Computed values

With HSE06 hybrid DFT, we obtain for trigonal Rb₉Tl₇V₈O₂₈ (rubidium thallium vanadium oxide) (P3m1, No. 156) a calculated band gap of 3.53 eV.
Calculations on rhombohedral LuHI (R3̄m, No. 166) with r2SCAN+rVV10 yield a density of 7.78 g/cm³, an energy above competing phases of -6 meV/atom, a cohesive energy of 3.88 eV/atom and a states at Fermi level of 0.09 per eV per atom.
Calculations on tetragonal LaZnPO (P4/nmm, No. 129) with GW (G₀W₀@r2SCAN) yield a calculated band gap of 1.67 eV. Experiment gives it a band gap of 1.5 eV (approximate).
With r2SCAN meta-GGA, we obtain for orthorhombic intermetallic Sc₂TiPt₃ (Immm, No. 71) a density of 11.39 g/cm³, an energy above competing phases of -11 meV/atom, a cohesive energy of 6.18 eV/atom and a states at Fermi level of 0.51 per eV per atom.
With PBEsol, from the optical spectrum, we obtain for monoclinic intermetallic Y₂TcRu₂Al (C2/m, No. 12) (wavelength: 450, thickness: 10) a plasma energy of the free electrons of 4.31 eV.
With r2SCAN meta-GGA, we obtain for tetragonal intermetallic Ca₂Mg₂Pd (I4/mmm, No. 139) a net moment of 0.00 μB/atom.
With r2SCAN+rVV10, we obtain for rhombohedral Zr₂BrCl (R3m, No. 160) an energy of formation of -1.38 eV/atom.
Calculations on Li6NiZn2Ge3 (Imm2) with r2SCAN, from the optical spectrum yield a plasma energy of the free electrons of 4.94 eV.
With r2SCAN+rVV10, we obtain for CuInSnTe4 (I-4) a density of 5.87 g/cm³, an energy above competing phases of 12 meV/atom and a cohesive energy of 3.16 eV/atom.
With r2SCAN meta-GGA, we obtain for orthorhombic Mg₂IrB₂ (magnesium iridium boride) (Immm, No. 71) an energy of formation of -0.28 eV/atom.
With r2SCAN+rVV10, we obtain for rhombohedral TlSbF₆ (R3̄m, No. 166) an energy of formation of -2.49 eV/atom.
Calculations on BaMg3In2 (P6/mmm) with r2SCAN meta-GGA yield a volume of 28.7 Å³/atom.
With PBEsol with the coupling to phonons, we obtain for orthorhombic RaPdAs₂ (radium palladium arsenide) (Cmcm, No. 63) a Sommerfeld coefficient γ of 4.12 mJ/(mol K²).
With r2SCAN+rVV10, we obtain for tetragonal Cs₂KO(NO₂) (I4cm, No. 108) an energy of formation of -1.10 eV/atom.
With HSE06 hybrid DFT, we obtain for cubic PbSn₃Te₄ (lead tin telluride) (Pm3̄m, No. 221) a calculated band gap of 0.28 eV.
Calculations on Ti6CoPb2 (P-62m) with r2SCAN meta-GGA yield a net moment of 0.00 μB/atom.
With r2SCAN meta-GGA, we obtain for orthorhombic intermetallic GdRuAl (Cmcm, No. 63) a volume of 18.6 Å³/atom.
With DFT (PBE), we obtain for L12 YAl₃ (Pm3̄m, No. 221) a density of 3.65 g/cm³, an energy above competing phases of 16 meV/atom, a cohesive energy of 4.05 eV/atom and a states at Fermi level of 0.32 per eV per atom. In the lab, YAl3 (phase not stated) shows a density of 3.613 g/cm³ (X-ray density).
Calculations on RbTl2BSe3 (P21) with r2SCAN+rVV10 yield a net moment of 0.00 μB/atom.
With DFT-LDA, we obtain for K2TaSbO6 (Fm-3m) (compare: mixture) a volume in LDA of 12.22 Å³ per atom and a formation energy in LDA of -2.462 eV per atom.
Calculations on tetragonal NaPb₂Br₅ (sodium lead bromide) (I4/mcm, No. 140) with r2SCAN+rVV10 yield a volume of 29.7 Å³/atom.
With DFT (PBEsol), we obtain for PaN (Fm-3m) a phonon-limited resistivity at 300 K of 2.5 μΩ cm.
Calculations on cubic MgS₂ (magnesium sulfide) (Pa3̄, No. 205) with HSE06 hybrid DFT yield a calculated least direct gap of 3.75 eV.
With r2SCAN+rVV10, we obtain for Fe2P-type BaCl₂ (remark: without LO-TO splitting) a top optical phonon of 227 cm-1.